Calculated properties

Al-terminated θ-CuAl2(001)/O-terminated α-quartz SiO2(0001) coincidence interface with Cl on the Cu site, substituting for Cu 1.3 Å from the interface plane, one solute atom per 1.08 nm², matched at 3:5 surface cells, rotated by 15°, SiO2 strained by 3.5% and -0.4% by r2SCAN meta-GGA (remark: not checked against measurements; an idealized interface, with no sites tried inside the SiO2; the partner has distorted; a lower structure may exist; the solute relaxes over 1 Å off that site) -> segregation energy from its most stable form, off the lattice sites beside an empty Cu site, in bulk CuAl2 (negative if bound) -1.92 eV